Calculated properties

When monoclinic Zn3Pb2SiP6 (C2, no. 5) is calculated with DFT-PBEsol, the enthalpy of formation is -0.08 eV atom⁻¹.
We ran DFT (LDA) on rhombohedral Y3InO6 (R3, no. 146) (remark: doubtful: it includes the strain energy of another functional's geometry) and found that its enthalpy of formation is -3.38 eV atom⁻¹.